{"formula": "orthorhombic Sn3PbSe2Te2", "sg": "Fmm2, orthorhombic", "xc": "HSE", "remark": "doubtful: it includes the strain energy of another functional's geometry", "E_mix (ref. Pb2SeTe and Sn2SeTe, both Pmm2) [meV per atom]": -5.667}
{"formula": "orthorhombic SnPb3Se2Te2", "sg": "Fmm2, orthorhombic", "xc": "HSE", "remark": "doubtful: it includes the strain energy of another functional's geometry", "E_mix (ref. Pb2SeTe and Sn2SeTe, both Pmm2) [meV per atom]": -8.541}